Simulation summary

triclinic MoCu3 (space group #2), spin-paired calculation by r2SCAN -> mean atomic volume 12.6 Å3/atom
monoclinic Nd2Tb4O8(O2) (space group #15) by r2SCAN (remark: 4f levels left out) -> calculated band gap 3.78 eV
trigonal AuSbTeSe (space group #156) by r²SCAN+rVV10 -> ΔEf -0.04 eV atom⁻¹
tetragonal Li8SiSe6 (space group #82) by HSEsol -> mean atomic volume 18.8 Å3/atom
hexagonal Mn2Sn2O5 (space group #194) by r²SCAN+U+rVV10 -> calculated density 5.60 g/cm^3, decomposition energy (negative if stable) 296 meV atom⁻¹, density of states at the Fermi level 0.23 per eV per atom
hexagonal In3N (space group #193) by r2SCAN -> magnetic moment per atom 0.00 Bohr magnetons per atom
tetragonal Cr(BF4)2 (space group #84) by r²SCAN+U+rVV10 -> ΔEf -2.85 eV atom⁻¹
rhombohedral Sr2Sb2Te3 (space group #166), (11-20) surface plane by r²SCAN+rVV10 (remark: perhaps lowered by a distortion) -> E_surf 0.43 J m-2
hexagonal Ti4Cr2AlC5 (space group #194) by PBEsol -> ΔEf -0.67 eV atom⁻¹
tetragonal Mn4Ir3Al4 (space group #107) by r2SCAN -> calculated density 9.30 g/cm^3, atomisation energy per atom 5.01 eV atom⁻¹, density of states at the Fermi level 0.415 per eV per atom
Hf7VPd8InSn7 (space group F-43m) by r2SCAN -> calculated density 10.27 g/cm^3, decomposition energy (negative if stable) 65 meV atom⁻¹, atomisation energy per atom 5.13 eV atom⁻¹
triclinic Ga2MoSe6 (space group #1) by r²SCAN+rVV10 -> calculated density 5.27 g/cm^3, decomposition energy (negative if stable) 113 meV atom⁻¹, atomisation energy per atom 3.67 eV atom⁻¹
tetragonal YFeCoB2 (space group #119) by r2SCAN -> magnetic moment per atom 0.00 Bohr magnetons per atom
RuNb2O7 (space group P21/c) by r²SCAN+rVV10 -> calculated density 5.82 g/cm^3, decomposition energy (negative if stable) 21 meV atom⁻¹, atomisation energy per atom 6.42 eV atom⁻¹, density of states at the Fermi level 0.16 per eV per atom
triclinic Li10MnFe6(AsO4)(PO4)7 (space group #1) by r²SCAN+U -> mean atomic volume 10.4 Å3/atom
rhombohedral Cs2Ag4CdFe6F26 (space group #166) by r2SCAN (remark: the magnetic order is undecided) -> largest atomic magnetic moment 3.94 μ_B, volume magnetization μ0M 0.00 T, lowest energy among non-FM spin configurations, referenced to FM -76 meV per magnetic atom
hexagonal MnCoGe (space group #186) by r2SCAN -> shear modulus of elasticity 61 GPa, Young's modulus of elasticity 158 GPa
monoclinic Pd4P (space group #6), (0 0 1) surface plane by r2SCAN -> E_surf 1.39 J m-2
tetragonal Ca4P2Te (space group #122), (1 0 0) surface plane by r²SCAN+rVV10 (remark: may be polar) -> E_surf 1.03 J m-2
triclinic Sn3NbTe5 (space group #2) by r²SCAN+rVV10 -> magnetic moment per atom 0.00 Bohr magnetons per atom
rhombohedral MnO (space group #166) by r²SCAN+U -> shear modulus of elasticity 48 GPa, Young's modulus of elasticity 131 GPa; vs experiment: MnO (Fm-3m): Young's modulus 176 GPa (polycrystal, 298 K); MnO (rock salt, Fm-3m): shear modulus 68.49 GPa (296 K, Hill average of single-crystal constants, pulse ultrasonics)
MoOCl2 (space group Immm) by r²SCAN+rVV10 -> largest atomic magnetic moment 0.90 μ_B, volume magnetization μ0M 0.00 T, modulus of the electron spin polarization P(EF) 0.00 %
hexagonal LaNiSb (space group #194) by r2SCAN -> calculated density 7.42 g/cm^3, decomposition energy (negative if stable) 55 meV atom⁻¹, atomisation energy per atom 4.68 eV atom⁻¹, density of states at the Fermi level 0.34 per eV per atom
trigonal Mg3Co2Ru (space group #164), (11-22) surface plane by PBEsol -> work function 3.41 eV
triclinic Gd2Mg2O5 (space group #2) by r2SCAN -> calculated density 6.36 g/cm^3, decomposition energy (negative if stable) 106 meV atom⁻¹, atomisation energy per atom 6.13 eV atom⁻¹
orthorhombic HfMnZn2 (space group #31) by r2SCAN -> calculated density 9.57 g/cm^3, decomposition energy (negative if stable) 4 meV atom⁻¹, atomisation energy per atom 3.36 eV atom⁻¹, density of states at the Fermi level 0.46 per eV per atom
Ti2Co3CuAl2 (space group Pn-3m) by r2SCAN -> shear modulus of elasticity 99 GPa, Young's modulus of elasticity 245 GPa
tetragonal Ti3OsIr (space group #99), spin-paired calculation by r2SCAN -> calculated band gap 0.00 eV
monoclinic Ba2C (space group #12) by r2SCAN -> calculated density 4.15 g/cm^3, atomisation energy per atom 3.43 eV atom⁻¹, density of states at the Fermi level 0.232 per eV per atom
RuIr2O7 (space group P42/mnm) by r²SCAN+rVV10 (remark: the magnetic order is undecided) -> largest atomic magnetic moment 0.13 μ_B, volume magnetization μ0M 0.07 T, modulus of the electron spin polarization P(EF) 14 %, lowest energy among non-FM spin configurations, referenced to FM 1 meV per magnetic atom
AlSi3 (space group Imma) by r2SCAN -> mean atomic volume 19.2 Å3/atom
La2Pa2O7 (space group Fd-3m) by r2SCAN -> shear modulus of elasticity 75 GPa, Young's modulus of elasticity 195 GPa